Simulation summary

DD-PBE0 on HSE06 geometries gives a complex of a silicon atom occupying an arsenic lattice site and a gallium-on-arsenic antisite defect (Si(As)–Ga(As)) in cubic gallium monoarsenide (charge 0, spin 1/2, about C1 symmetry, nucleus: As with 4 Ga at 2.46 to 2.48 Å, 3.82 Å from the atom with the most spin) (remark: sensitive to the k-mesh; the isotropic part lacks core polarization) a ⁷⁵As isotropic hyperfine coupling constant a_iso of 21.5 MHz and an axial hyperfine interaction parameter b for ⁷⁵As (where A∥ = a + 2b) of 13.6 MHz.